DFT results

compound; symmetry; functional; magnetic moment [μB/atom]
rhombohedral Ni5ZnAl3Ge; R3m, rhombohedral; r²SCAN; 0.00